Simulation summary

Calculations on the Ta3Au2(001) surface (I4/mmm, #139) (film thickness 7.6 Å) with WC yield a density of states within about 0.2 eV of the Fermi level of 0.994 states/eV per atom.

With r2SCAN+SOC, we obtain for the YCuP(11-20) surface (P-6m2, #187) (film thickness 5.8 Å) a density of states within about 0.2 eV of the Fermi level of 0.430 states/eV per atom.

Calculations on an ultrathin sheet of CaMgSbI with DFT-LDA yield an electron affinity of 3.9 eV.

With r2SCAN+D3(BJ)-ATM, we obtain for the (100) surface of Li4OBr2 (I4/mmm) (5.8 Å film) an ionization potential of 5.9 eV.

With DFT-LDA, we obtain for a neutral S vacancy (site 2 of 3) in TiMn2S6 (P-3m1) (36-atom cell) (remark: doubtful: the moment doesn't fit the electron count, so bands are partly filled on this k-mesh) a computed gap between filled and empty levels of 0.000 eV.

Calculations on an ultrathin sheet of Sn2Se3 (P-3m1, #164) (1-layer-thick film) with r2SCAN+rVV10 (remark: doubtful: it includes the strain energy of another functional's geometry) yield a formation energy of -0.4 eV/atom.

Calculations on a substitutional copper impurity at the rhodium site in FeIr9Rh2 (P4/mmm, #123) (1/8 substitution) with DFT (PBEsol) yield a density of states within about 0.4 eV of the Fermi level of 1.105 states/eV per atom, a spin polarisation near the Fermi level of 6.97 % and a largest spin moment on one atom of 2.118 μB.

Calculations on a neutral vacant nickel site (site 1 of 4) in Fe2RhNi9 (P4/mmm, #123) (48-atom supercell, elemental reference states) with DFT (r2SCAN) (remark: doubtful: it includes the strain energy of another functional's geometry) yield a formation energy of 1.2 eV.

With DFT (PBEsol), we obtain for the Rb4PtAs2(11-20) surface (R-3m, #166) (film thickness 14.5 Å) a work function of 2.3 eV.

Calculations on the TiSe(110) surface (Pnma, #62) (film thickness 7.5 Å) with DFT-LDA yield a density of states within about 0.2 eV of the Fermi level of 0.892 states/eV per atom.

With vdW-DF2, we obtain for the neutral nitrogen interstitial in Ba3ScTi2O9 (P-3m1, #164) (30-atom supercell, elemental reference states) (remark: doubtful: it includes the strain energy of another functional's geometry) a formation energy of 3.3 eV.

With PBEsol+U, we obtain for the SrV2O6(001) surface (C2/c, #15) (film thickness 5.6 Å) (remark: doubtful: it includes the strain energy of another functional's geometry) a surface energy of 0.4 J/m2.